r2SCAN-D4/SMD//B3LYP-D4 predicts that the aqueous cleavage of the Ga-N bond of Ga(OH)2(H2O)-NHGa(OH)2(H2O) (a cluster model of GaN) by F⁻ (3 further explicit waters, etchant at 1 mol/L, a path on which the metal first binds the new group) (remark: this method missed its lab check; the metal has fewer neighbors than in many solids, so may react far more easily than its film; the metal may hold too few waters; ωB97M-V's barriers on metals are below measured ones; forms with a further bridge, which can be much lower, were left out) has a Gibbs energy barrier at 25 °C (largest rise from the reactants or any minimum reached first) of 49.9 kJ/mol and a log10 of the Eyring rate per bond in s⁻¹ (25 °C, 1 mol/L of etchant) of 4.0.
ωB97M-V/C-PCM//B3LYP-D4 predicts that the aqueous cleavage of the Zn-O bond of Zn(OH)(H2O)2-OZn(OH)(H2O)2 (a cluster model of an oxide of In, Ga, Zn or Sn, such as IGZO or ITO) by F⁻ (microsolvated by 3 extra waters, 1 mol/L etchant, metal binds the entering ligand first) (remark: this method missed its lab check; the metal has fewer neighbors than in many solids, so may react far more easily than its film; the metal may hold too few waters; ωB97M-V's barriers on metals are below measured ones; forms with a further bridge, which can be much lower, were left out) has a Gibbs energy barrier at 25 °C (largest rise from the reactants or any minimum reached first) of 36.3 kJ/mol and a log10 of the Eyring rate per bond in s⁻¹ (25 °C, 1 mol/L of etchant) of 6.4.
ωB97M-V/SMD//B3LYP-D4 predicts that the aqueous cleavage of the Si-Ge bond of SiH(GeH3)2-GeH3 (a cluster model of SiGe) by F⁻ (3 further explicit waters, etchant at 1 mol/L, an alternative to the lowest path found, associative path) (remark: this method missed its lab check; rough, as a constrained structure stands in for a saddle; ωB97M-V's barriers for Ge and SiGe are far above those from measured etch rates) has a Gibbs energy barrier at 25 °C (largest rise from the reactants or any minimum reached first) of 97.6 kJ/mol.
LC-ωPBE-D3(BJ)/SMD//B3LYP-D4 predicts that the aqueous cleavage of the Si-O bond of Si(CH3)3-OSi(OH)3 (a cluster model of a silylated oxide or low-k film) by F⁻ (1 M etchant, 3 more waters treated explicitly, associative channel) (remark: this method missed its lab check) has a Gibbs energy barrier at 25 °C (largest rise from the reactants or any minimum reached first) of 101.1 kJ/mol and a log10 of the Eyring rate per bond in s⁻¹ (25 °C, 1 mol/L of etchant) of -4.9.
ωB97M-V/SMD//B3LYP-D4 gives HCl-mediated Si–N bond cleavage in the Si(NHSiH₃)₂F-NHSiH₃ cluster model of SiN_x in water (3 additional explicit water molecules, 1 M preassociated etchant, associative pathway) (remark: this method missed its lab check; ωB97M-V's Si-N barriers are far below those from measured etch rates) a Gibbs energy barrier at 25 °C (largest rise from the reactants or any minimum reached first, even off the path) of 85.7 kJ/mol and a log10 of the Eyring rate per bond in s⁻¹ (25 °C, 1 mol/L of preassociated etchant) of -2.2.
LC-ωPBE-D3(BJ)/SMD//B3LYP-D4 gives HCl-induced Ge-Ge bond breaking in Ge(GeH₃)(OH)₂-GeH₃ (a germanium cluster model) in water (3 extra explicit H2O, [preassociated etchant] = 1 M, direct route, no adduct) (remark: this method missed its lab check; ωB97M-V's barriers for Ge and SiGe are far above those from measured etch rates) a Gibbs energy barrier at 25 °C (largest rise from the reactants or any minimum reached first, even off the path) of 141.3 kJ/mol and a log10 of the Eyring rate per bond in s⁻¹ (25 °C, 1 mol/L of preassociated etchant) of -12.0.
ωB97M-V/SMD//B3LYP-D4 predicts that the aqueous cleavage of the Si-H bond of Si(OSiH3)3-H (a cluster model of silicon's native oxide) by HO2⁻ (keeping its O-O bond) (1 M etchant, 3 more waters treated explicitly, associative channel) (remark: this method missed its lab check) has a Gibbs energy barrier at 25 °C (largest rise from the reactants or any minimum reached first) of 51.1 kJ/mol, a log10 of the Eyring rate per bond in s⁻¹ (25 °C, 1 mol/L of etchant) of 3.8 and a log10 of the second-order Eyring rate constant per bond in L mol⁻¹ s⁻¹ (25 °C, dilute limit) of 4.1.
DLPNO-CCSD(T)/CBS//B3LYP-D4 plus ωB97M-V/SMD solvation predicts that the aqueous cleavage of the Al-O bond of Al(OH)2(H2O)-OSi(OH)3 (a cluster model of a silicate of Al) by H2O2 (keeping its O-O bond) (3 further explicit waters, etchant at 1 mol/L, a path on which the metal first binds the new group) (remark: this method missed its lab check; the metal has fewer neighbors than in many solids, so may react far more easily than its film; the metal may hold too few waters; ωB97M-V's barriers on metals are below measured ones; forms with a further bridge, which can be much lower, were left out) has a Gibbs energy barrier at 25 °C (largest rise from the reactants or any minimum reached first) of 61.7 kJ/mol and a log10 of the Eyring rate per bond in s⁻¹ (25 °C, 1 mol/L of etchant) of 2.0.
LC-ωPBE-D3(BJ)/SMD//B3LYP-D4 predicts that Si(SiH₃)F₂-SiH₃ + 2 HF (aqueous Si–Si cleavage, Si cluster model) (3 additional explicit water molecules, 1 M preassociated etchant, associative pathway) (remark: this method missed its lab check) has a Gibbs energy barrier at 25 °C (largest rise from the reactants or any minimum reached first) of 107.8 kJ/mol and a log10 of the Eyring rate per bond in s⁻¹ (25 °C, 1 mol/L of preassociated etchant) of -6.1.
r2SCAN-D4/SMD//B3LYP-D4 gives the splitting of the silicon–chlorine bond of Si(SiH₃)₃–Cl (a cluster mimicking silicon etched with a halogen) by HF₂⁻ in water (3 additional explicit waters, etchant concentration 1 mol/L, associative mechanism, alternative to the lowest-energy path located) (remark: this method missed its lab check; rough, as a constrained structure stands in for a saddle) a Gibbs energy barrier at 25 °C (largest rise from the reactants or any minimum reached first) of 77.2 kJ/mol.
DLPNO-CCSD(T)/CBS//B3LYP-D4 plus ωB97M-V/SMD solvation predicts that the aqueous cleavage of the Si-O bond of Si(OH)3-OH by F⁻ with NH4⁺ (3 additional explicit water molecules, 1 M preassociated etchant, associative pathway) (remark: this method missed its lab check) has a Gibbs energy barrier at 25 °C (largest rise from the reactants or any minimum reached first) of 52.0 kJ/mol and a log10 of the Eyring rate per bond in s⁻¹ (25 °C, 1 mol/L of preassociated etchant) of 3.7.
PBE0-D3(BJ)/SMD//B3LYP-D4 gives Ge-F bond breaking in Ge(OH)₃-F (etch species: OH⁻, solvent: water) (1 M etchant, 3 more waters treated explicitly, associative channel) (remark: this method missed its lab check) a Gibbs energy barrier at 25 °C (largest rise from the reactants or any minimum reached first) of 26.9 kJ/mol and a log10 of the Eyring rate per bond in s⁻¹ (25 °C, 1 mol/L of etchant) of 8.1.
LC-ωPBE-D3(BJ)/SMD//B3LYP-D4 predicts that the oxidation of the Ge–Si bond in the SiGe cluster model Ge(SiH₃)(OH)₂-SiH₃ by Cl₂ in aqueous solution (single-step oxidation in 1 M etchant, 3 extra water molecules treated explicitly) (remark: this method missed its lab check; ωB97M-V's barriers for Ge and SiGe are far above those from measured etch rates) has a Gibbs energy barrier at 25 °C (largest rise from the reactants or any minimum reached first) of 92.4 kJ/mol and a log10 of the Eyring rate per bond in s⁻¹ (25 °C, 1 mol/L of etchant) of -3.4.
LC-ωPBE-D3(BJ)/SMD//B3LYP-D4 predicts that the Ge–H oxidation reaction between the germanium model cluster Ge(GeH₃)₂F-H and H₂O₂ in water (3 extra explicit H2O, [etchant] = 1 M, multistep oxidation pathway) (remark: this method missed its lab check; ωB97M-V's barriers for Ge and SiGe are far above those from measured etch rates) has a Gibbs energy barrier at 25 °C (largest rise from the reactants or any minimum reached first) of 164.3 kJ/mol and a log10 of the Eyring rate per bond in s⁻¹ (25 °C, 1 mol/L of etchant) of -16.0.
PBE0-D3(BJ)/SMD//B3LYP-D4 gives the Y–O scission reaction between HCl and a water-solvated yttrium silicate cluster (Y(OH)₂(H₂O)-OSi(OH)₃) (route starting with metal binding of the new group, in 1 M pre-associated etchant with 3 extra explicit solvent waters) (remark: this method missed its lab check; the metal has fewer neighbors than in many solids, so may react far more easily than its film; the metal may hold too few waters; ωB97M-V's barriers on metals are below measured ones; forms with a further bridge, which can be much lower, were left out) a Gibbs energy barrier at 25 °C (largest rise from the reactants or any minimum reached first) of 36.6 kJ/mol and a log10 of the Eyring rate per bond in s⁻¹ (25 °C, 1 mol/L of preassociated etchant) of 6.4.
ωB97M-V/C-PCM//B3LYP-D4 predicts that silicon–nitrogen bond rupture by H2O in a cluster model of polysilazane or hydrogen-rich nitride, SiH(NH₂)₂-NHSiH₃, with assistance from H₃PO₄(aq) (1 M etchant, 3 more waters treated explicitly, associative channel) (remark: this method missed its lab check; probably overstates the barrier, as another protonated group would leave first; ωB97M-V's Si-N barriers are far below those from measured etch rates) has a Gibbs energy barrier at 25 °C (largest rise from the reactants or any minimum reached first, even off the path) of 80.6 kJ/mol and a log10 of the Eyring rate per bond in s⁻¹ (25 °C, 1 mol/L of etchant) of -1.3.